Calculated properties

We ran PBE on SnMn2NiO6 (space group R3, rhombohedral) (biaxial ε_∥ = +1.5%, (0001) plane) and found that its strain along the (0001) plane normal is -1.539 %. We ran PBEsol on Ag2Li2Ta3NbO12 (space group R3) (+0.8% biaxial strain in the (0001) plane) and found that its strain along the (0001) plane normal is -0.610 %. We ran PBE on rhombohedral chromium sesquiselenide (space group R-3, rhombohedral) (biaxial ε_∥ = +1.2%, (0001) plane) and found that its strain along the (0001) plane normal is -1.016 %. We ran PBE on LaBiAl2O6 (space group R32) (-1.5% biaxial strain in the (0001) plane) and found that its strain along the (0001) plane normal is 0.770 %. When WSTe (space group R3m, rhombohedral) (biaxial ε_∥ = -0.5%, (0001) plane) is calculated with PBE+D3(BJ), the strain along the (0001) plane normal is 0.289 %. We ran PBEsol on Sc4InN5 (space group R-3m) (+1.6% biaxial strain in the (0001) plane) and found that its strain along the (0001) plane normal is -0.790 %. We ran PBE on V2Ti2WC5 (space group R3m, rhombohedral) (biaxial ε_∥ = +1.6%, (0001) plane) and found that its strain along the (0001) plane normal is -0.981 %. We ran PBEsol on Nb2CN (space group P-3m1) (+1% biaxial strain in the (0001) plane) and found that its strain along the (0001) plane normal is -0.599 %. When h-boron nitride (biaxial ε_∥ = -0.5%, (0001) plane) is calculated with rev-vdW-DF2, the strain along the (0001) plane normal is -0.074 %. We ran PBE+D3(BJ) on Mo2Se3Te (space group P3m1, trigonal) (biaxial ε_∥ = +0.8%, (0001) plane) and found that its strain along the (0001) plane normal is -0.332 %. We ran PBE on Fe3Y (space group R-3m, rhombohedral) (biaxial ε_∥ = +0.8%, (0001) plane) and found that its strain along the (0001) plane normal is -0.504 %. When HfSnSSe3 (space group P3m1) (-3% biaxial strain in the (0001) plane) is calculated with PBE+D3(BJ), the strain along the (0001) plane normal is 1.561 %. We ran PBE on W5MoN6 (space group P-6m2) (+0.5% biaxial strain in the (0001) plane) and found that its strain along the (0001) plane normal is -0.343 %. When 8H-zinc monosulfide (space group P6_3mc, hexagonal) (biaxial ε_∥ = -0.8%, (0001) plane) is calculated with r2SCAN, the strain along the (0001) plane normal is 0.495 %. We ran PBEsol on Pb3Se2Te (space group P-3m1, trigonal) (biaxial ε_∥ = +0.75%, (0001) plane) and found that its strain along the (0001) plane normal is -0.818 %. We ran PBEsol on BiRu2AsO6 (space group R3) (+1% biaxial strain in the (0001) plane) and found that its strain along the (0001) plane normal is -1.059 %. We ran PBE on Al2PAs (space group R3m) (-1% biaxial strain in the (0001) plane) and found that its strain along the (0001) plane normal is 0.495 %. We ran PBE on BiMn2ScO6 (space group R3) (-2.4% biaxial strain in the (0001) plane) and found that its strain along the (0001) plane normal is 2.878 %. When In4PSb3 (space group P3m1, trigonal) (biaxial ε_∥ = -1.6%, (0001) plane) is calculated with PBEsol, the strain along the (0001) plane normal is 0.925 %. We ran PBEsol on Al4AsSb3 (space group R3m) (+2% biaxial strain in the (0001) plane) and found that its strain along the (0001) plane normal is -1.090 %. When Ga2TeSe (space group R3m, rhombohedral) (biaxial ε_∥ = -3.6%, (0001) plane) is calculated with r2SCAN+D3(BJ), the strain along the (0001) plane normal is 2.200 %. When Mo3Zr3Si2 (space group R32, rhombohedral) (biaxial ε_∥ = -1%, (0001) plane) is calculated with PBEsol, the strain along the (0001) plane normal is 0.965 %. We ran r2SCAN on AlInZn3O6 (space group R3m, rhombohedral) (biaxial ε_∥ = -1%, (0001) plane) and found that its strain along the (0001) plane normal is 0.829 %. When Nb2Mo2S5Se3 (space group P3m1) (+1.6% biaxial strain in the (0001) plane) is calculated with r2SCAN+D3(BJ), the strain along the (0001) plane normal is -0.511 %. When CdZnTe2 (space group P3m1) (-0.75% biaxial strain in the (0001) plane) is calculated with PBE, the strain along the (0001) plane normal is 0.458 %. When WMo3S8 (space group P-6m2) (+2% biaxial strain in the (0001) plane) is calculated with PBE+D3(BJ), the strain along the (0001) plane normal is -0.650 %. When Sr2TlAsI2 (space group P-6m2) (+0.75% biaxial strain in the (0001) plane) is calculated with PBE, the strain along the (0001) plane normal is -0.428 %. When OsTaLi2O6 (space group R3, rhombohedral) (biaxial ε_∥ = +2.4%, (0001) plane) is calculated with PBE, the strain along the (0001) plane normal is -1.929 %. We ran PBEsol on Al3InN4 (space group P3m1, trigonal) (biaxial ε_∥ = -0.5%, (0001) plane) and found that its strain along the (0001) plane normal is 0.291 %. We ran PBEsol on CuBa2O2Cl (space group R-3m, rhombohedral) (biaxial ε_∥ = -2%, (0001) plane) and found that its strain along the (0001) plane normal is 2.072 %. We ran PBEsol on Mg2ZnO3 (space group P-3m1) (-2.4% biaxial strain in the (0001) plane) and found that its strain along the (0001) plane normal is 1.294 %. We ran PBE on MgMn6Ga3As3 (space group P-6m2) (+0.8% biaxial strain in the (0001) plane) and found that its strain along the (0001) plane normal is -0.330 %.